Computed values

When a T-phase (P42/nmc) Hf0.5Zr0.5O2 (101) film with 5 layers of metal ions and vacuum on both sides (1 H2O adsorbed on each side of the slab per 45 Å² cell, Hf and Zr on alternating planes, indexed to a 3.6 × 3.6 × 5.2 Å bulk cell) is calculated with LDA on r2SCAN+rVV10 geometries (remark: the same calculation in r2SCAN+rVV10 missed its lab check; the bare film is only metastable), the energy change from the bare film (per H2O taken up, negative if favorable) is -2.026 eV. We ran r2SCAN+rVV10 on a free-standing (010) slab of antipolar orthorhombic (Pbca) HfO2 with 6 cation layers (indexed with a = 10.0 Å, b = 5.2 Å, c = 5.0 Å, coverage of 2 H2O per 50 Å² on each surface) (remark: this method missed its lab check; the bare film is only metastable) and found that its energy change from the bare film (per H2O taken up, negative if favorable) is -2.557 eV.